DFT results

MnFe (No. 123), (110) surface, 6.9 Å thick film
functional: DFT-PBEsol
remark: doubtful
mean distance to the nearest neighbour: 2.318 Å
distance between the film's outermost nuclei: 5.024 Å
shortest distance between two atoms: 2.298 Å

InAlN2 (P3m1), (11-20) surface, 6.7 Å film
functional: DFT-PBE
mean distance to the nearest neighbour: 1.918 Å
distance between the film's outermost nuclei: 5.359 Å
shortest distance between two atoms: 1.822 Å

TaGe2Sb (No. 160), (11-20) surface, 3.7 Å thick film
functional: DFT-PBEsol
mean distance to the nearest neighbour: 2.506 Å
distance between the film's outermost nuclei: 2.864 Å
shortest distance between two atoms: 2.455 Å

Fe3CoPdNi (No. 38), (010) surface, 5.6 Å thick film
functional: DFT-PBE
mean distance to the nearest neighbour: 2.488 Å
distance between the film's outermost nuclei: 3.916 Å
shortest distance between two atoms: 2.409 Å

GaAlNAs (No. 160), (11-20) surface, 7.1 Å thick film
functional: DFT-PBE
mean distance to the nearest neighbour: 2.039 Å
distance between the film's outermost nuclei: 6.713 Å
shortest distance between two atoms: 1.854 Å

BaSi2 (P6/mmm), (11-20) surface, 12.3 Å film
functional: DFT-PBEsol
mean distance to the nearest neighbour: 2.712 Å
distance between the film's outermost nuclei: 10.75 Å
shortest distance between two atoms: 2.351 Å

Zn3S2Se (No. 44), (010) surface, 5.8 Å thick film
functional: DFT-r2SCAN
mean distance to the nearest neighbour: 2.297 Å
distance between the film's outermost nuclei: 4.107 Å
shortest distance between two atoms: 2.258 Å

LaRh2InSb (No. 107), (100) surface, 6.6 Å thick film
functional: DFT-PBEsol
mean distance to the nearest neighbour: 2.621 Å
distance between the film's outermost nuclei: 5.053 Å
shortest distance between two atoms: 2.467 Å

ordered Sc0.5Al0.5N (No. 166), (11-20) surface, 4.5 Å thick film
functional: DFT-PBEsol
mean distance to the nearest neighbour: 2.014 Å
distance between the film's outermost nuclei: 3.107 Å
shortest distance between two atoms: 1.934 Å

BiSb3Se2Te4 (No. 8), two-dimensional crystal, 2-layer-thick film
functional: PBE+D3(BJ)
mean distance to the nearest neighbour: 2.983 Å
height between the outermost atoms: 17.02 Å
mean spacing of the layers: 9.894 Å

Nb2WMo2 (No. 166), (0001) surface, 9.2 Å thick film
functional: DFT-PBEsol
mean distance to the nearest neighbour: 2.619 Å
distance between the film's outermost nuclei: 7.711 Å
shortest distance between two atoms: 2.482 Å

ordered CdS0.5Se0.5 (No. 166), (11-20) surface, 7.9 Å thick film
functional: DFT-PBE
mean distance to the nearest neighbour: 2.595 Å
distance between the film's outermost nuclei: 6.502 Å
shortest distance between two atoms: 2.555 Å

Zr2TiSnS8, two-dimensional crystal
functional: DFT-PBEsol
mean distance to the nearest neighbour: 2.486 Å
height between the outermost atoms: 3.148 Å
lattice constant a: 3.570 Å
lattice constant b: 12.44 Å
mean distance from Zr to its 6 nearest neighbours: 2.544 Å

MoNi, film, in (001) orientation,, approximately 11 Å in thickness, {001}-oriented in the parent tetragonal frame, niobium in place of the outermost molybdenum
functional: DFT-PBE
mean distance to the nearest neighbour: 2.554 Å
height between the outermost atoms: 9.325 Å
distance from a replaced site to the nearest atom of the rest of the film: 2.527 Å

Ti (Fm-3m), (111) surface, 9.5 Å film
functional: DFT-PBE
mean distance to the nearest neighbour: 2.766 Å
distance between the film's outermost nuclei: 6.862 Å
shortest distance between two atoms: 2.766 Å

WMoGe2Si2, (100) film, about 8 Å thick (on the ordered crystal's own axes), with Sn for the outermost Ge
functional: DFT-PBE
mean distance to the nearest neighbour: 2.632 Å
height between the outermost atoms: 7.956 Å
distance from a replaced site to the nearest atom of the rest of the film: 3.068 Å

TiNiSi4 (R-3m), (11-20) surface, 5.5 Å film
functional: DFT-PBEsol
mean distance to the nearest neighbour: 2.322 Å
distance between the film's outermost nuclei: 3.767 Å
shortest distance between two atoms: 2.253 Å

CoGa2 (No. 123), (001) surface, 11.4 Å thick film
functional: DFT-PBE
mean distance to the nearest neighbour: 2.508 Å
distance between the film's outermost nuclei: 8.780 Å
shortest distance between two atoms: 2.506 Å

zinc-blende MgSe (F-43m), (110) surface, 8.4 Å film
functional: DFT-PBEsol
mean distance to the nearest neighbour: 2.518 Å
distance between the film's outermost nuclei: 6.636 Å
shortest distance between two atoms: 2.501 Å

In2CTe (No. 160), (11-20) surface, 7.9 Å thick film
functional: DFT-PBEsol
mean distance to the nearest neighbour: 2.318 Å
distance between the film's outermost nuclei: 6.859 Å
shortest distance between two atoms: 2.109 Å

FeCoNi (No. 44), (010) surface, 3.5 Å thick film
functional: DFT (LDA)
mean distance to the nearest neighbour: 2.357 Å
distance between the film's outermost nuclei: 1.670 Å
shortest distance between two atoms: 2.353 Å

GaAlNP (No. 160), (11-20) surface, 7.0 Å thick film
functional: DFT-PBE
mean distance to the nearest neighbour: 1.936 Å
distance between the film's outermost nuclei: 6.019 Å
shortest distance between two atoms: 1.734 Å

NiAs-type TiS, (10-10) surface, 8.5 Å thick film
functional: DFT-PBE
mean distance to the nearest neighbour: 2.400 Å
distance between the film's outermost nuclei: 7.543 Å
shortest distance between two atoms: 2.338 Å

NiPt (No. 12), (100) surface, 8.7 Å thick film
functional: DFT-PBE
mean distance to the nearest neighbour: 2.598 Å
distance between the film's outermost nuclei: 6.598 Å
shortest distance between two atoms: 2.592 Å